Computed values

[LDA] Mn3Cd2O8 (#12), N_O (site 1 of 3), 1 in 16 (remark: not the ground state): total magnetic moment per cell = 17 μ_B, max. atomic spin moment ms = 2.948 μ_B
[SOGGA] YNaO2 (#15), neutral H_i, 32-atom cell: total magnetic moment per cell = 0.999 μ_B, max. atomic spin moment ms = 0.110 μ_B
[r²SCAN] GaAgTe2 (#122), Ni_Ag, 1 in 8: total magnetic moment per cell = 1 μ_B, max. atomic spin moment ms = 0.839 μ_B
[PBEsol] Zn2Cd6SSe7 (#156), neutral Va_Cd (site 4 of 6), 48-atom cell (remark: doubtful): total magnetic moment per cell = 0.276 μ_B, max. atomic spin moment ms = 0.050 μ_B
[TM] HfSnO4 (Pmmm), Bi substituting for Hf (site 2 of 2), 1 in 4 (remark: doubtful): total magnetic moment per cell = 0.449 μ_B, max. atomic spin moment ms = 0.097 μ_B
[r²SCAN] NiAs-type PtSn (P63/mmc), Fe substituting for Pt, 1 in 16 (remark: doubtful): total magnetic moment per cell = 2.297 μ_B
[mBEEF] wolframite-type WMgO4 (#13), Ge_W, 1 in 8: total magnetic moment per cell = 2 μ_B, max. atomic spin moment ms = 0.728 μ_B
[HLE17] epsilon-FeSi (#198), Sn_Fe, 1 in 16 (remark: doubtful): total magnetic moment per cell = 12 μ_B, max. atomic spin moment ms = 1.713 μ_B
[r²SCAN] ZnCd3S3Te (#156), Au_Zn, 1 in 4 (remark: doubtful: the moment doesn't fit the electron count, so bands are partly filled on this k-mesh): total magnetic moment per cell = 0.555 μ_B, max. atomic spin moment ms = 0.105 μ_B
[PBEsol+SOC] zinc-blende InN, Na_In, 1 in 16: total magnetic moment per cell = 1.929 μ_B, max. atomic spin moment ms = 0.232 μ_B, maximum on-site orbital magnetic moment (absolute value) = 0.000 μ_B
[mBEEF] HfSn4SSe9, P substituting for Se (site 2 of 9) in a sheet, 1 in 18 (remark: doubtful): total magnetic moment per cell = 0.996 μ_B
[PBEsol] FeRbCs2F6 (#225), neutral Rb_i, 30-atom cell: total magnetic moment per cell = 14 μ_B, max. atomic spin moment ms = 3.949 μ_B
[HSE06] USbTe (#129), Bi_Te, 1 in 8: total magnetic moment per cell = 21.02 μ_B, max. atomic spin moment ms = 2.687 μ_B
[TPSSh] SrCuSeF (P4/nmm), Na substituting for Sr, 25% Na (remark: doubtful): total magnetic moment per cell = 0.000 μ_B, max. atomic spin moment ms = 0.000 μ_B
[r²SCAN+D3(BJ)-ATM] brownmillerite Al2Ca2O5, Ta_Ca, 1 in 8: total magnetic moment per cell = 1 μ_B, max. atomic spin moment ms = 0.409 μ_B
[rVV10] LaSAt (#166), neutral Va_At, 24-atom cell (remark: doubtful: the moment doesn't fit the electron count, so bands are partly filled on this k-mesh): total magnetic moment per cell = 0.566 μ_B, max. atomic spin moment ms = 0.051 μ_B
[HSE06] MnS2 (#6), neutral Va_S (site 2 of 4), 24-atom cell (remark: doubtful: a label or description may not fit the structure that was computed): total magnetic moment per cell = 0.065 μ_B, max. atomic spin moment ms = 3.575 μ_B
[TM] MnKCO3F (#188), neutral Va_K, 42-atom cell (remark: not the ground state): total magnetic moment per cell = 29 μ_B, max. atomic spin moment ms = 4.385 μ_B
[r²SCAN] LiNbO3-type SnZnO3 (#161), Na_Sn, 12.5% Na: total magnetic moment per cell = 3 μ_B, max. atomic spin moment ms = 0.232 μ_B
[DSH] 2H-WS2, Er_W, 1 in 8 (remark: doubtful: the run may have ended in a false, metastable or unconverged electronic or spin state): total magnetic moment per cell = 5.5 μ_B, max. atomic spin moment ms = 4.135 μ_B
[HSE06] Cr2Ti3C2N3 (#166), neutral Va_N (next to 3 Cr and 3 Ti), 40-atom cell: total magnetic moment per cell = 19 μ_B, max. atomic spin moment ms = 2.509 μ_B
[LDA] Al4GaScN6 (#156), neutral Va_Al (site 4 of 4), 36-atom cell: total magnetic moment per cell = 3 μ_B, max. atomic spin moment ms = 0.252 μ_B
[PBEsol] SiC (#156), Zn_Si (site 4 of 5), 1 in 20 (remark: doubtful: the moment doesn't fit the electron count, so bands are partly filled on this k-mesh): total magnetic moment per cell = 0.581 μ_B, max. atomic spin moment ms = 0.080 μ_B
[r²SCAN] FeTa2B2 (#127), P_B, 1 in 12 (remark: doubtful): total magnetic moment per cell = 12.24 μ_B